DFT results

SrIrNiP2 (I-4m2), lattice fixed to that of CaIrNiP2 | PBEsol | mean nearest-neighbour (NN) spacing: 2.454 Å | average Sr-site bond length (16 nearest neighbors): 3.053 Å
ZnSn4Se5 (I4), lattice fixed to that of CdSn4Se5 | PBEsol | mean nearest-neighbour (NN) spacing: 2.726 Å | average Zn-site bond length (6 nearest neighbors): 2.786 Å
Ta10MoW (C2/m), +1.5% biaxial strain in the (001) plane, other dimensions held | r2SCAN | mean nearest-neighbour (NN) spacing: 2.813 Å | d_min(Mo–first shell): 2.793 Å | longest center-to-vertex distance in the Mo coordination polyhedron: 2.898 Å
Hf2ZnGa (P4/mmm) | r2SCAN | mean nearest-neighbour (NN) spacing: 2.897 Å | unit cell dimension a: 3.009 Å | unit-cell parameter c: 7.883 Å | average Ga-site bond length (12 nearest neighbors): 2.940 Å
CdP2 (I4_122), lattice fixed to that of CdAs2 | r2SCAN | mean nearest-neighbour (NN) spacing: 2.403 Å | average P-site bond length (4 nearest neighbors): 2.493 Å
WRu (Cmmm), lattice fixed to that of TaRu | r2SCAN | mean nearest-neighbour (NN) spacing: 2.652 Å | average W-site bond length (14 nearest neighbors): 2.939 Å
Na2SiSeO6 (R3), lattice fixed to that of Na2SiTeO6 | r2SCAN | mean nearest-neighbour (NN) spacing: 1.923 Å | average Se-site bond length (6 nearest neighbors): 1.848 Å
2H-WS2 (P6_3/mmc), (0001) plane strained biaxially by +1.5%, remaining dimensions unchanged | r2SCAN+D3(BJ) | mean nearest-neighbour (NN) spacing: 2.416 Å | d_min(S–first shell): 2.416 Å | longest center-to-vertex distance in the S coordination polyhedron: 2.416 Å
Ni2AuSi (P4/mmm), lattice fixed to that of Ni2AuGa | r2SCAN | mean nearest-neighbour (NN) spacing: 2.609 Å | average Si-site bond length (12 nearest neighbors): 2.636 Å
NaMg2AlS4 (I-42m), (100) plane strained biaxially by +2.4%, remaining dimensions unchanged | r2SCAN | mean nearest-neighbour (NN) spacing: 2.393 Å | d_min(Mg–first shell): 2.501 Å | longest center-to-vertex distance in the Mg coordination polyhedron: 2.511 Å
Lu2AlSi2 (Immm), lattice fixed to that of Hf2AlSi2 | r2SCAN | mean nearest-neighbour (NN) spacing: 2.541 Å | average Lu-site bond length (15 nearest neighbors): 3.068 Å
Mg6SO3Se2 (P1), (100) plane strained biaxially by +3%, remaining dimensions unchanged | r2SCAN | mean nearest-neighbour (NN) spacing: 2.144 Å | d_min(Mg–first shell): 1.989 Å | longest center-to-vertex distance in the Mg coordination polyhedron: 2.327 Å
Li2HgSiSe2Te2 (Fmm2), +1.2% shear deformation between [010] and [100] | HSE06 | mean nearest-neighbour (NN) spacing: 2.464 Å | d_min(Hg–first shell): 2.785 Å | longest center-to-vertex distance in the Hg coordination polyhedron: 2.819 Å
MgAg2SnSe4 (P-42m), +3% uniaxial strain along [001], other dimensions held | r2SCAN | mean nearest-neighbour (NN) spacing: 2.610 Å | d_min(Ag–first shell): 2.684 Å | longest center-to-vertex distance in the Ag coordination polyhedron: 2.684 Å
LiAgAl2Se4 (I-42m), +3.6% shear deformation between [110] and [001] | r2SCAN | mean nearest-neighbour (NN) spacing: 2.449 Å | d_min(Al–first shell): 2.405 Å | longest center-to-vertex distance in the Al coordination polyhedron: 2.419 Å
SiGe9 (I-4m2), uniaxial strain ∥ [110]: +1.6%, transverse dimensions constant | HSE06 | mean nearest-neighbour (NN) spacing: 2.459 Å | d_min(Ge–first shell): 2.435 Å | longest center-to-vertex distance in the Ge coordination polyhedron: 2.472 Å
La2Zr2O7 (C2/m), on the lattice of Y2Zr2O7 | r2SCAN | mean nearest-neighbour (NN) spacing: 2.015 Å | average La-site bond length (6 nearest neighbors): 2.346 Å
AlB2N3 (Cm), (001) plane strained biaxially by +2%, remaining dimensions unchanged | r2SCAN+rVV10 | mean nearest-neighbour (NN) spacing: 1.543 Å | d_min(B–first shell): 1.478 Å | longest center-to-vertex distance in the B coordination polyhedron: 1.505 Å
SnGe7Si4 (P1), +1.6% biaxial strain in the (001) plane, other dimensions held | r2SCAN | mean nearest-neighbour (NN) spacing: 2.438 Å | d_min(Sn–first shell): 2.598 Å | longest center-to-vertex distance in the Sn coordination polyhedron: 2.639 Å
MgSnO3 (P2_1/m), (001) plane strained biaxially by +3%, remaining dimensions unchanged | r2SCAN+D3(BJ) | mean nearest-neighbour (NN) spacing: 1.980 Å | d_min(O–first shell): 1.960 Å | longest center-to-vertex distance in the O coordination polyhedron: 2.263 Å
SrYSi (P4/nmm), on the lattice of SrYGa | PBEsol | mean nearest-neighbour (NN) spacing: 3.031 Å | average Si-site bond length (5 nearest neighbors): 2.993 Å
KAgTiF6 (P312), on the lattice of KAgZrF6 | r2SCAN | mean nearest-neighbour (NN) spacing: 2.051 Å | average Ti-site bond length (6 nearest neighbors): 1.883 Å
ZrNbN2 (Pmma), on the lattice of TaNbN2 | r2SCAN | mean nearest-neighbour (NN) spacing: 2.208 Å | average Zr-site bond length (6 nearest neighbors): 2.209 Å
Al3N2As (I-4m2), lattice fixed to that of Al3N2P | r2SCAN | mean nearest-neighbour (NN) spacing: 1.995 Å | average As-site bond length (4 nearest neighbors): 2.312 Å